Computed values

At the PBEsol on r²SCAN geometries level, vacancy-mediated potassium diffusion in Ag (Fm-3m) (Ag-site substitutional–vacancy pair, vacancy also on the Ag site) (remark: the same calculation in r2SCAN missed its lab check on differences between solutes) shows an activation energy of diffusion with equilibrium vacancies of 1.29 eV and an activation energy of diffusion at a fixed vacancy concentration of 0.30 eV.
According to RPBE on r²SCAN geometries, Pd migration by the vacancy mechanism in Ta2AlC (P63/mmc) (on Al's site, paired with a vacancy of Al) (remark: the same calculation in r2SCAN missed its lab check; diffusion in real samples may be far faster) has an activation energy of diffusion with equilibrium vacancies (against bulk Al) of 3.53 eV.
According to PBEsol on r²SCAN geometries, Ru migration by the vacancy mechanism in Ni2Al3 (P-3m1) (on Al's site, paired with a vacancy of Al, rich limits set by the pure elements or spontaneous vacancies, ignoring other compounds) (remark: the same calculation in r2SCAN missed its lab check; diffusion in real samples may be far faster) has an activation energy of diffusion with equilibrium vacancies (Ni-rich) of 3.10 eV and an activation energy of diffusion with equilibrium vacancies (Al-rich) of 4.14 eV.
According to RPBE on r²SCAN geometries, Zr migration by the vacancy mechanism in ScAl (Pm-3m) (on Sc's site, paired with a vacancy of Sc, rich limits set by the pure elements or spontaneous vacancies, ignoring other compounds) (remark: the same calculation in r2SCAN missed its lab check; the whole cell distorts, so it may depend on the cell's size; diffusion in real samples may be far faster) has an activation energy of diffusion with equilibrium vacancies (Sc-rich) of 2.34 eV and an activation energy of diffusion with equilibrium vacancies (Al-rich) of 1.48 eV.
According to DFT (r2SCAN), vacancy-mediated iron diffusion in HfC (Fm-3m) (C sublattice, paired with V_C, rich limits at the elemental references or the onset of spontaneous vacancy formation, other compounds not considered) (remark: this method missed its lab check; diffusion in real samples may be far faster) has an activation energy of diffusion with equilibrium vacancies (Hf-rich) of 2.70 eV and an activation energy of diffusion with equilibrium vacancies (C-rich) of 4.14 eV.
According to RPBE on r²SCAN geometries, vacancy-mediated antimony diffusion in ZrB<sub>2</sub> (P6/mmm) (Zr sublattice, paired with V_Zr, rich limits at the elemental references or the onset of spontaneous vacancy formation, other compounds not considered) (remark: the same calculation in r2SCAN missed its lab check; may not be converged with the cell's size; an upper bound; diffusion in real samples may be far faster) has an activation energy of diffusion with equilibrium vacancies (Zr-rich) of 9.21 eV and an activation energy of diffusion with equilibrium vacancies (B-rich) of 6.22 eV.
At the PBEsol on r²SCAN geometries level, vacancy-mediated tin diffusion in Ru<sub>2</sub>Al<sub>3</sub> (I4/mmm) (Al sublattice, paired with V_Al, rich limits at the elemental references or the onset of spontaneous vacancy formation, other compounds not considered) (remark: the same calculation in r2SCAN missed its lab check; an upper bound; diffusion in real samples may be far faster) shows an activation energy of diffusion with equilibrium vacancies (Ru-rich) of 3.12 eV and an activation energy of diffusion with equilibrium vacancies (Al-rich) of 4.24 eV.
At the optB86b-vdW on r²SCAN geometries level, Re migration by the vacancy mechanism in TiB2 (P6/mmm) (on Ti's site, paired with a vacancy of Ti, rich limits set by the pure elements or spontaneous vacancies, ignoring other compounds) (remark: the same calculation in r2SCAN missed its lab check; may not be converged with the cell's size; diffusion in real samples may be far faster) shows an activation energy of diffusion with equilibrium vacancies (Ti-rich) of 11.41 eV and an activation energy of diffusion with equilibrium vacancies (B-rich) of 8.12 eV.